r2SCAN+rVV10 run on GaSnBi (space group I4mm, tetragonal) finished: transport spin polarisation P_t (negative for minority spin) = 0.00 %, rms group velocity of electrons at the Fermi energy = 13.72 10⁵ m/s, smallest principal value of the plasma frequency tensor = 7.19 eV, ρλ product = 8.7 10⁻¹⁶ Ω m², ρ_0λ along the optimal transport axis = 7.3 10⁻¹⁶ Ω m², ρλ along the worst axis = 13.6 10⁻¹⁶ Ω m²
r2SCAN+rVV10 run on Cu₂HgSiTe₂Se₂ (space group Fmm2, orthorhombic) finished: calculated electronic band gap = 0.12 eV
Meep, on r2SCAN+rVV10 run on Hf₃CBi (space group Cmcm, orthorhombic) finished: WGP extinction ratio at 193 nm = 24.1 dB, transmittance of the wire-grid polariser at a wavelength of 193 nm = 30 %
r2SCAN meta-GGA run on Pr₂Zn₇Al (space group P4̄m2, tetragonal) (remark: 4f moments left out) finished: magnetic moment per atom = 0.00 μB per atom
BSE on r2SCAN run on 2H-silver cobaltite (space group P6₃/mmc, hexagonal) finished: O K-edge linear dichroism = 0.765 Mb, BSE core-exciton binding energy of the first O K-edge peak = -0.1 eV
r2SCAN meta-GGA run on MgCu₂ (space group P6₃/mmc, hexagonal) finished: compression modulus = 103 GPa; vs experiment: MgCu2 (Fd-3m): bulk modulus = 87.99 GPa (298 K, adiabatic)
Boltzmann equation in the hybrid HSE06 run on CaMg₂Ga₂N₄ (space group Cm, monoclinic) finished: relative coherence contribution to the lattice thermal conductivity at 300 K (HSE06) = 2.31 %, anisotropy factor κ_lat(max)/κ_lat(min) at T = 300 K from the BTE with the HSE06 hybrid functional = 1.92, κ_L along the lowest-κ direction at 300 K (HSE06, BTE) = 7.46 W/(m·K), average frequency-normalised phonon broadening at 300 K at the HSE06 level = 1.3 %, HSE06-BTE ⟨κ_l⟩ at 300 K = 10.31 W/(m·K)
Boltzmann equation in r2SCAN, with In's mass set to 27 run on CuAu-ordered In₀.₅Al₀.₅As (space group P4̄m2, tetragonal), temperature: 300, mass of: In, mass: 27.0 finished: share of κ_lat due to interband phonon tunnelling at 300 K (r2SCAN, Boltzmann equation, mass substitution on one element) = 0.07 %, four-phonon scattering fraction for heat-carrying modes at 300 K from the Boltzmann transport equation with r2SCAN and an altered atomic mass for one element = 16.6 %, phonon MFP at 50% κ_L accumulation at 300 K from the r2SCAN BTE with the atomic mass of one element modified = 289.6 nm, κ_L along a at 300 K (BTE, r2SCAN, one element's mass modified) = 49.26 W/(m·K), κ_l,b (300 K, BTE, r2SCAN, mass substitution on one element) = 49.26 W/(m·K), κ_L along c at 300 K (r2SCAN BTE, mass of one atomic species changed) = 43.98 W/(m·K)
r2SCAN+rVV10 run on Ba₂GeTe₂Se₂ (space group P2₁/m, monoclinic) finished: mass per unit volume = 5.30 g/cm³, energy relative to competing phases = 76 meV atom⁻¹, cohesive energy per atom = 4.08 eV per atom
r2SCAN meta-GGA run on Sc₅Si₂Te₂ (space group Cmce, orthorhombic) finished: magnetic moment per atom = 0.22 μB per atom
r2SCAN meta-GGA run on K2ZrO3 (space group Pnma) finished: compression modulus = 50 GPa
r2SCAN meta-GGA run on Ta₂PtBe₂ (space group P4/mbm, tetragonal), (221)-oriented surface finished: γ_surf = 3.11 J/m2